Computed values

Task: estimate the ωB97M-V/SMD//B3LYP-D4 result for the aqueous cleavage of the Si-O bond of Si(CH3)(OH)2-OSi(OH)3 (a cluster model of a low-k organosilicate) by H3PO4 with H3O⁺ (3 further explicit waters, etchant at 1 mol/L, its parts already together, associative path) (remark: this method missed its lab check).
Answer: electronic energy change from the isolated reactants to the product complex -55.9 kJ mol⁻¹

Q: What does ωB97M-V/SMD//B3LYP-D4 give for the aqueous cleavage of the Si-B bond of SiF3-BH3⁻ (a cluster model of boron-doped silicon) by water (3 further explicit waters, in pure water, associative path) (remark: this method missed its lab check)?
A: The electronic energy change from the isolated reactants to the product complex is -80.0 kJ mol⁻¹.

Q: What does ωB97M-V/SMD//B3LYP-D4 give for OH⁻ attack on a Si(GeH$_3$)(OH)$_2$-GeH$_3$ cluster representing SiGe with Si–Ge bond rupture in aqueous medium (6 further explicit waters, etchant at 1 mol/L, associative path) (remark: this method missed its lab check)?
A: The electronic energy change from the isolated reactants to the product complex is -173.2 kJ mol⁻¹.

Q: What does ωB97M-V/SMD//B3LYP-D4 give for HF$_2$⁻ attack on a GaCl$_2$(H$_2$O)-NHGa(OH)$_2$(H$_2$O) cluster representing GaN with Ga–N bond rupture in aqueous medium (3 further explicit waters, etchant at 1 mol/L, a path on which the metal first binds the new group) (remark: this method missed its lab check; includes the metal's uptake of water; the metal may hold too few waters; forms with a further bridge, which can be much lower, were left out)?
A: The electronic energy change from the isolated reactants to the product complex is -115.7 kJ mol⁻¹.

Task: estimate the ωB97M-V/SMD//B3LYP-D4 result for the oxidation of the Si-Si bond in the silicon cluster model Si(OH)$_3$-SiH$_2$OH by H$_2$O$_2$ in aqueous solution (3 further explicit waters, etchant at 1 mol/L, multistep oxidation) (remark: this method missed its lab check).
Answer: electronic energy change from the isolated reactants to the product complex -643.1 kJ mol⁻¹

Task: estimate the ωB97M-V/SMD//B3LYP-D4 result for the HF$_2$⁻/NH$_4$⁺-driven aqueous cleavage of the Si-N bond in the SiO_xN_y model cluster Si(OSiH$_3$)$_3$-NHSiH$_3$ (3 further explicit waters, etchant at 1 mol/L, its parts already together, associative path) (remark: this method missed its lab check).
Answer: electronic energy change from the isolated reactants to the product complex -101.3 kJ mol⁻¹

Task: estimate the ωB97M-V/SMD//B3LYP-D4 result for attack of H$_2$O$_2$ on the oxidized tantalum nitride surface model TaO(OH)$_2$-NHTaO(OH)$_2$ in water that cleaves Ta–N and leaves O–O intact (3 further explicit waters, etchant at 1 mol/L, a path on which the metal first binds the new group) (remark: this method missed its lab check; includes the metal's uptake of water; the metal may hold too few waters; forms with a further bridge, which can be much lower, were left out).
Answer: electronic energy change from the isolated reactants to the product complex -260.8 kJ mol⁻¹

Task: estimate the ωB97M-V/SMD//B3LYP-D4 result for the aqueous cleavage of the Si-H bond of Si(SiH3)3-H (a cluster model of silicon) by OH⁻ (2 further explicit waters, etchant at 1 mol/L, associative path) (remark: this method missed its lab check).
Answer: electronic energy change from the isolated reactants to the product complex -85.0 kJ mol⁻¹

Q: What does ωB97M-V/SMD//B3LYP-D4 give for the oxidation of the Si-Si bond in the silicon cluster model Si(OH)$_3$-SiH(SiH$_3$)$_2$ by H$_2$O$_2$ in aqueous solution (3 further explicit waters, etchant at 1 mol/L, multistep oxidation) (remark: this method missed its lab check)?
A: The electronic energy change from the isolated reactants to the product complex is -579.9 kJ mol⁻¹.

Q: What does ωB97M-V/SMD//B3LYP-D4 give for Si–Si bond cleavage in the silicon cluster model Si(OH)$_3$-Si(OH)$_3$ by HF$_2$⁻ in aqueous solution (3 further explicit waters, etchant at 1 mol/L, associative path) (remark: this method missed its lab check)?
A: The electronic energy change from the isolated reactants to the product complex is -228.2 kJ mol⁻¹.

Task: estimate the ωB97M-V/SMD//B3LYP-D4 result for HF$_2$⁻ attack on an Al(OH)F(H$_2$O)-OAl(OH)$_2$(H$_2$O) cluster representing Al$_2$O$_3$ with Al–O bond rupture in aqueous medium (3 further explicit waters, etchant at 1 mol/L, a path on which the metal first binds the new group) (remark: this method missed its lab check; includes the metal's uptake of water; the metal may hold too few waters; forms with a further bridge, which can be much lower, were left out).
Answer: electronic energy change from the isolated reactants to the product complex -170.2 kJ mol⁻¹

Q: What does ωB97M-V/SMD//B3LYP-D4 give for the Sn-O bond scission of Sn(OH)$_3$-OSi(OH)$_3$ by water in aqueous solution, as a cluster model of Sn silicate (3 further explicit waters, in pure water, hydrolysis) (remark: this method missed its lab check; includes the metal's uptake of water; the metal may hold too few waters; forms with a further bridge, which can be much lower, were left out)?
A: The electronic energy change from the isolated reactants to the product complex is -91.8 kJ mol⁻¹.